DFT results

[r2SCAN ΔSCF on r2SCAN+rVV10 geometries] adsorbate-free Ta(110), surface Ta atom (bonded to H and 10 Ta, and to Si of the adsorbate; level with the adsorbate-free surface's top heavy atom; one of 2 alike) beside the adsorbed product of the step SiH3* → SiH2* + H* (earlier: SiH4 dissociates at its bond to H), adsorbed at an areal density of 0.81/nm² (remark: its lab check passed, but had no case like this; the product may have lower forms): Ta 4f7/2 core-level binding energy (CLBE, Fermi-level reference, aligned to one measured peak) = 21.81 eV, Ta 4f7/2 relative binding energy (substrate line set to zero) = 0.24 eV, initial-state Ta 4f7/2 chemical shift referenced to the substrate signal = 0.26 eV, final-state contribution to the Ta 4f7/2 core-level shift relative to the substrate peak = -0.02 eV